{"compound": "gas-phase reaction cyclo[CH(CH3)CH2CH2CH2CH2] → cyclo[C(CH3)CH2CH2CH2CH2] + H", "method": "RPBE//PBE0-D3(BJ)", "remark": "not checked against measurements", "reaction enthalpy at 298 K [kJ/mol]": 356.6}
{"compound": "a 2-atom Mo cluster on bare cubic TaN(100), distorted", "system": "lowest form found, unreacted with the surface", "method": "r2SCAN+rVV10", "remark": "this method missed its lab check; rests on an intact structure that is metastable against reacting with the surface; the program warned about an electronic state; the slab's magnetism may be an artefact; a soft, vacancy-free slab, unlike the real crystal", "binding energy per atom against isolated adatoms (positive if bound) [eV]": 0.73, "energy to detach one atom as an isolated adatom [eV]": 1.46, "energy per atom relative to the bulk metal [eV]": 2.43, "binding energy per atom against free atoms (positive if bound) [eV]": 3.56}
{"compound": "CO2 adsorbed on Mo/Si-terminated tetragonal MoSi2(110)", "method": "rev-vdW-DF2", "remark": "this method missed its lab check on binding energies", "harmonic free energy of adsorption at 10 Pa (200 °C) [eV]": 0.25, "harmonic free energy of adsorption at 10 Pa (300 °C) [eV]": 0.51, "harmonic free energy of adsorption at 10 Pa (400 °C) [eV]": 0.76}
{"compound": "adsorbate-free W(100)", "system": "one impact of a neutral 25 eV He atom, incident along the normal, on a line that passes 0.81 Å from W at the top and 1.67 Å from W 1.5 Å below the top, slab at 0 K", "method": "r2SCAN molecular dynamics", "remark": "not checked against measurements; one trajectory, not a mean", "number of the slab's bonds left broken (between the atoms that remain, after relaxing)": 0.00}
{"compound": "the gas-phase dissociative electron attachment e⁻ + MoOCl(NH2) → MoO(NH2)⁻ + Cl", "method": "B2GP-PLYP-D3(BJ)//ωB97X-D3(BJ)", "remark": "not checked against measurements; a ground state's spin is unsure; spin-contaminated", "thermochemical threshold energy at 0 K [eV]": 3.64}
{"compound": "Ir4 cluster adsorbed on clean alpha-Al2O3(0001)", "system": "unreacted on the surface", "method": "rev-vdW-DF2", "remark": "the same calculation in r2SCAN+rVV10 missed its lab check; the flat form isn't level", "energy of the heaped or upright form less the flat-lying form [eV]": 0.15}
{"compound": "La-doped polar orthorhombic ZrO2 (Pca2₁) with La on 12.5% of cation sites and charge-compensating vacancies on 3.12% of O sites", "system": "(111) thin film under 0% epitaxial strain, equal biaxial, one Zr28La4O62 SQS supercell, single-domain, Cartesian 1 along the longest lattice vector of the polar cell, 3 along +P with fluorite as the zero of polarization", "method": "r²SCAN", "remark": "not checked against measurements; the polar phase is strongly distorted", "piezoelectric constant e33 [C/m²]": -0.45, "piezoelectric constant e31 [C/m²]": -0.54, "piezoelectric constant e32 [C/m²]": -0.75, "piezoelectric constant e15 [C/m²]": 0.05, "piezoelectric constant e24 [C/m²]": 0.72}
{"compound": "SiCl3F adspecies on the Si termination of C54 TiSi2(111)", "method": "rev-vdW-DF2", "remark": "this method missed its lab check", "adsorption energy (negative if bound) [eV]": -0.37, "formation energy (against HF(g), SiH4(g), HCl(g) and H2(g)) [eV]": -4.01}
{"compound": "capacitor at V = 0 (film: wurtzite Al0.67Sc0.33N (0001), both electrodes: TiN (111) with Ti termination)", "system": "8 cation planes thick, ordered alloy with zigzag chains of the rarer cation, rock-salt TiN strained to fit the film, abrupt single-domain model, with 1 N added for each outermost cation at its top interface", "method": "PBEsol on r2SCAN+rVV10 geometries", "remark": "not checked against measurements; the electrode is strained by up to 5.6%; an electrode reconstructed", "difference between the polarities in the two interfaces' mean electron barrier (polarized up minus down) [eV]": -0.45, "energy difference between the polarities (polarized up minus down) [J/m²]": -3.13}
{"compound": "isolated neutral K–As atom pair", "system": "spin-polarized (unrestricted), lowest state found", "method": "scalar-relativistic Hartree-Fock", "remark": "unlike r2SCAN's", "net number of unpaired spins (0.8 Å apart)": 4}
{"compound": "rutile TiO2 with 3 Ce for Ti in 8 formula units", "system": "one quasi-random cell, stress-free, space group C2, the ideal rutile cell's axes a ≤ b", "method": "r2SCAN+rVV10", "remark": "not checked against measurements; undoped rutile TiO2 comes out much too soft; includes local shifts around the defects", "mean polar displacement of Ti along a [Å]": 0.169, "mean polar displacement of Ti along b [Å]": 0.169, "mean polar displacement of Ti along c [Å]": 0.000}
{"compound": "Cu(111) (clean surface)", "system": "reaction HBpin → C6H12BO2* + H* (by C-H scission; HBpin = pinacolborane), 0.88 nm² of surface per supercell", "method": "RPBE//r2SCAN+rVV10", "remark": "r2SCAN+rVV10 missed its lab check on barriers", "activation barrier (from the adsorbed state) [eV]": 1.74, "transition-state energy (relative to the separated reactants) [eV]": 2.36}
{"compound": "bare monoclinic HfO2(-111)", "system": "ordered monolayer of the thiol C10H5F17S (R-SH → RS* + H*, R = 1H,1H,2H,2H-perfluorodecyl, H* on a surface anion), 3.44 molecules per nm², 3 per cell", "method": "rev-vdW-DF2", "remark": "this kind of calculation missed its lab check; such changes were mostly too negative; protons moved, so the layer isn't quite the equation's product", "change in work function on coating (the step in the vacuum level, with no band bending) [eV]": 0.06}
{"compound": "wurtzite AlN with Li on 16.7% of the cation sites and P on 16.7% of the cation sites", "system": "stress-free, one quasi-random Al32Li8P8N48 cell", "method": "r²SCAN", "remark": "not checked against measurements", "lattice constant a [Å]": 3.097, "lattice constant c [Å]": 4.933}
{"compound": "isolated neutral Se–Sb atom pair", "system": "lowest electronic state found, classical scattering, repulsive part of the potential, vs. center-of-mass energy", "method": "scalar-relativistic MP2", "remark": "not checked against measurements", "momentum-transfer cross section (at 100 eV) [Å²]": 4.90, "momentum-transfer cross section (at 300 eV) [Å²]": 3.09}
{"compound": "clean W(110) surface versus an a-SiO2 surface with 4.1 OH groups per nm²", "system": "initial uptake of AlCl3 with no inhibitor, precursor partial pressure 10 Pa", "method": "transition-state theory on rev-vdW-DF2//r2SCAN+rVV10 (no better than guessing on published processes)", "remark": "this method missed its lab check on sticking probabilities; first steps on ideal surfaces, not a film's selectivity; one patch of a glass that a learned potential made; the reference surface relaxed to a lower form; the slab has a lower form; this approach missed its lab check on selectivity; uptake on SiO2 may be too high; uptake on W(110) may be too high", "log10 of the uptake rate on W(110) over that on SiO2 (150 °C)": 0.0, "log10 of the uptake rate on W(110) over that on SiO2 (250 °C)": 0.0, "log10 of the uptake rate on W(110) over that on SiO2 (350 °C)": 0.0}
{"compound": "β-gallia", "space_group": "#12", "system": "vacancy on Ga's site, Ga tetrahedral site, q = -3, defect density 1e20 cm⁻³, without phonon–carrier scattering, orientation-averaged", "method": "r2SCAN + T-matrix and Boltzmann transport", "remark": "this method missed its lab check on dopants that give free carriers; the defect's scattering is probably a little low; the change in the bonds probably reaches beyond the atoms calculated; probably a little high, from the phonon mesh; a lower structure may have been missed; this charge state may not be the stable one", "reduction of the lattice thermal conductivity at 300 K [%]": 28, "added thermal resistivity at 300 K [m K/kW]": 21}
{"compound": "wurtzite GaN with B on 16.7% of the cation sites", "system": "(0001) film at -3% biaxial strain, one quasi-random Ga40B8N48 cell", "method": "PBEsol", "remark": "the same calculation in HSE06 missed its lab check", "calculated band gap (counting any defect levels) [eV]": 2.35}
{"compound": "amorphous InGaZnO_x (In/Ga/Zn molar ratio 1/3/6)", "system": "In atom (with a share of the trapped electrons; neighbours O at 2.12, 2.19, 2.27 and 2.44 Å; nearest metal Zn at 3.04 Å; 2.59 Å from the defect) at interstitial H (charge -1; as a hydroxyl; nearest metals Zn at 2.5 Å, Ga at 2.5 Å, In at 2.6 Å, Zn at 2.6 Å and Zn at 2.9 Å)", "method": "r²SCAN", "remark": "such values missed their lab check, which had only other elements; a learned potential made the glass; metals trap two of the electrons, and in HSE06 such forms are almost never as stable as charge +1; includes a lasting rearrangement of the glass", "quadrupole coupling C_Q of ¹¹⁵In [MHz]": -192, "field-gradient asymmetry η": 0.41}
{"compound": "gas-phase dissociative electron attachment e⁻ + Zn(NMe2)2 → Zn(NMe2) + NMe2⁻", "method": "B2GP-PLYP-D3(BJ)//ωB97X-D3(BJ)", "remark": "not checked against measurements", "thermochemical threshold energy at 0 K [eV]": 2.52}
{"compound": "orthorhombic NiPdTe", "space_group": "#62", "system": "r²SCAN geometry, b < c < a setting", "method": "PBEsol + Boltzmann transport with a constant mean free path", "remark": "not checked against measurements", "transverse orbital magnetoresistance Δρ/ρ (averaged over three axes, with field times mean free path at 100 T nm) [%]": 2.4, "transverse orbital magnetoresistance Δρ/ρ (averaged over three axes, with field times mean free path at 1000 T nm) [%]": 50, "longitudinal orbital magnetoresistance Δρ/ρ (averaged over three axes, with field times mean free path at 100 T nm) [%]": 1.7, "longitudinal orbital magnetoresistance Δρ/ρ (averaged over three axes, with field times mean free path at 1000 T nm) [%]": 29}
{"compound": "the second transition state in the aqueous cleavage of the Si-Br bond of SiH(SiH3)2-Br (a cluster model of silicon after a halogen's etch) by water (helped by HF)", "system": "3 further explicit waters, etchant at 1 mol/L, associative path; at this point: Si-Br breaks and 2 H transfers", "method": "B3LYP-D4/C-PCM", "Si-Br distance (bond to the leaving group) [Å]": 2.990, "magnitude of the imaginary frequency [cm-1]": 404}
{"compound": "amorphous In-Zn mixed oxide with a molar In-to-Zn ratio of 2:1", "system": "In atom (bonded to 4 O; to 5 O without the defect; 2.40 Å from the defect) at an O vacancy (charge 0; the missing O was bonded to 2 In and 2 Zn; nearest metals In at 1.7 Å, Zn at 2.2 Å, In at 2.4 Å, Zn at 2.6 Å and Zn at 3.3 Å)", "method": "r²SCAN", "remark": "such values missed their lab check, which had only other elements; a learned potential made the glass", "quadrupole coupling C_Q of ¹¹⁵In [MHz]": 257, "field-gradient asymmetry η": 0.60}
{"compound": "bulk NiCl2", "space_group": "R-3m", "system": "etch reaction NiCl2(s) + CNCH3(g) → NiCl2(CNCH3)(g)", "method": "ωB97M-V//r2SCAN+rVV10", "remark": "only r2SCAN+rVV10 has a lab check's verdict; another spin state is close in energy", "overall reaction energy per atom removed [eV]": 1.51}